DFT results

We ran hybrid DFT (HSE06) on HfTa2W3 (P-3m1) and found that its density of states within about 0.2 eV of the Fermi level is 0.848 states/eV per atom. We ran vdW-DF-cx on Sc₄IrZn₃ (No. 123) and found that its density of states within about 0.2 eV of the Fermi level is 0.691 states/eV per atom. We ran DFT-LDA on TaMoSe₂Te₂ (No. 156) (+0.8% (0001) biaxial strain) and found that its density of states within about 0.2 eV of the Fermi level is 0.508 states/eV per atom. When Ni4LiSb (C2/m) is calculated with DFT-LDA, the density of states within about 0.2 eV of the Fermi level is 0.784 states/eV per atom. We ran DFT (PBEsol) on scandium monoselenide (ScSe) (No. 187) and found that its density of states within about 0.2 eV of the Fermi level is 1.360 states/eV per atom, its mean Fermi velocity is 2.315 10⁵ m/s, its Drude plasma energy (mean over directions) is 3.775 eV, its Drude plasma energy (in the basal plane) is 3.944 eV, its Drude plasma energy (along c) is 3.413 eV and its resistivity times mean free path, ρλ (mean over directions) is 10.29 10⁻¹⁶ Ω m². We ran mBEEF on ScRhNiIn (No. 216) and found that its density of states within about 0.2 eV of the Fermi level is 0.748 states/eV per atom and its mean Fermi velocity is 4.108 10⁵ m/s. When ZrSi2 (Cmcm) (at 12 GPa) is calculated with DFT-LDA, the density of states within about 0.2 eV of the Fermi level is 0.186 states/eV per atom. When SrAg2O2 (P-3m1) is calculated with WC, the density of states within about 0.2 eV of the Fermi level is 0.500 states/eV per atom. We ran BEEF-vdW on Ti5Zn (P4/mmm) and found that its density of states within about 0.2 eV of the Fermi level is 1.433 states/eV per atom. We ran HSEsol+SOC on CaPtZnAl₂ (No. 107) and found that its density of states within about 0.2 eV of the Fermi level is 0.398 states/eV per atom. When PtZn2Al (P63/mmc) is calculated with hybrid DFT (HSE06), the density of states within about 0.2 eV of the Fermi level is 0.188 states/eV per atom. When Ag₃Al (No. 187) is calculated with hybrid DFT (HSE06), the density of states within about 0.2 eV of the Fermi level is 0.149 states/eV per atom. We ran r²SCAN+rVV10 on RuNiIr (No. 107) and found that its density of states within about 0.2 eV of the Fermi level is 1.217 states/eV per atom, its mean Fermi velocity is 3.872 10⁵ m/s, its Drude plasma energy (mean over directions) is 7.057 eV, its Drude plasma energy (in the basal plane) is 7.485 eV, its Drude plasma energy (along c) is 6.112 eV and its resistivity times mean free path, ρλ (mean over directions) is 4.832 10⁻¹⁶ Ω m². We ran hybrid DFT (HSE06) on Ir2CuAl4 (R-3m) and found that its density of states within about 0.2 eV of the Fermi level is 0.175 states/eV per atom, its shear modulus (Hill average) is 79.79 GPa, its Young's modulus (Hill average) is 207.3 GPa, its elastic constant C11 is 307.6 GPa, its elastic constant C12 is 138.3 GPa and its elastic constant C13 is 93.08 GPa. We ran DFT (r2SCAN) on B19 TiAu (Pmma) (+0.5% biaxial strain in the (001) plane) (remark: doubtful: the average over energy may be far from the value at the Fermi level itself, and can even change the other way) and found that its density of states within about 0.2 eV of the Fermi level is 0.745 states/eV per atom. We ran MS-PBEl on In₇Zn₂ (No. 162) (with the lattice vectors of In₇Pb₂) (remark: doubtful) and found that its density of states within about 0.2 eV of the Fermi level is 0.548 states/eV per atom. When MnIrCoGe (F-43m) (at 12 GPa) is calculated with DFT (r2SCAN), the density of states within about 0.2 eV of the Fermi level is 0.232 states/eV per atom, the mean Fermi velocity is 6.545 10⁵ m/s, the spin polarisation near the Fermi level is 92.30 % and the largest spin moment on one atom is 3.472 μB. We ran r²SCAN+rVV10 on MnPtNi₄ (No. 65) (uniaxial strain ε = -0.75% along [100]) and found that its density of states within about 0.2 eV of the Fermi level is 0.718 states/eV per atom, its spin polarisation near the Fermi level is -49.73 % and its largest spin moment on one atom is 3.785 μB. When W2NiAl3 (R-3m) (-4.5% uniaxial strain along [0001], other dimensions held) is calculated with DFT (PBEsol), the density of states within about 0.2 eV of the Fermi level is 0.384 states/eV per atom, the energy relative to the unstrained cell is 44.79 meV/atom and the uniaxial stress, positive in tension is -24.84 GPa. We ran DFT (r2SCAN) on ZrVSb (No. 139) and found that its density of states within about 0.2 eV of the Fermi level is 0.566 states/eV per atom. We ran GAM on Pt2Mo-type MoNi₂ and found that its density of states within about 0.2 eV of the Fermi level is 0.748 states/eV per atom and its mean Fermi velocity is 3.590 10⁵ m/s. We ran optB88-vdW on InAlZn₂ (No. 123) (with the lattice vectors of InAlSn₂) and found that its density of states within about 0.2 eV of the Fermi level is 0.488 states/eV per atom and its mean Fermi velocity is 9.495 10⁵ m/s. We ran HSE12s on MgY₂Ag (No. 225) and found that its density of states within about 0.2 eV of the Fermi level is 0.751 states/eV per atom and its mean Fermi velocity is 4.687 10⁵ m/s. When tantalum monosulfide (TaS) (No. 166) is calculated with DFT (PBEsol), the density of states within about 0.2 eV of the Fermi level is 0.878 states/eV per atom and the mean Fermi velocity is 5.219 10⁵ m/s.